tetragonal intermetallic Ba2Ir3PtSn4 in #115
functional: r2SCAN
main component V_zz of the EFG tensor at Pt: 17.6 ×10²¹ V/m²
EFG asymmetry parameter η at the Pt site: 0.00

monoclinic Rb3La2PuO6 (rubidium lanthanum plutonium oxide) in #12
functional: r2SCAN shifted to the HSE06 gap
absorption threshold for vertical transitions at α = 10 μm⁻¹: 5.77 eV

trigonal Na14Cd2O9 (sodium cadmium oxide) in #147, F incorporated on the O sublattice (F_O), 1a site at x = 0, y = 0, z = 0, growth conditions giving the lowest defect formation energy
functional: r2SCAN with HSE06 band edges
remark: further charges may be stable
formation energy ΔE_f with the Fermi level at the center of the bandgap: -0.10 eV

Heusler Co2ZnGe
functional: r2SCAN+SOC
m_orb(Co) for M ∥ c: 0.028 μB
cobalt orbital moment m_orb for S ∥ a: 0.035 μB

tetragonal intermetallic MnCu5Ga2 in #123
functional: r2SCAN+SOC
m_orb(Mn) for M ∥ c: 0.013 μB
manganese orbital moment m_orb for S ∥ a: 0.008 μB

tetragonal Gd2RuOsP2O2 in #115, 189Os Mössbauer spectrum
functional: r2SCAN
Os quadrupole coupling constant: 16.31 mm/s
main component V_zz of the EFG tensor at Os: 22.9 ×10²¹ V/m²
EFG asymmetry parameter η at the Os site: 0.00

tetragonal SrB2C2 in #140
functional: HSE06+SOC
Seebeck coefficient at zero doping and 600 K with 1/τ(E) ∝ DOS(E): -231 μV K⁻¹
Seebeck coefficient at zero doping and 900 K with 1/τ(E) ∝ DOS(E): -243 μV K⁻¹

tetragonal intermetallic FeCo2Ir in #123, 193Ir Mössbauer spectrum
functional: r2SCAN
ΔE_Q(Ir): 0.46 mm/s
main component V_zz of the EFG tensor at Ir: 2.97 ×10²¹ V/m²
EFG asymmetry parameter η at the Ir site: 0.00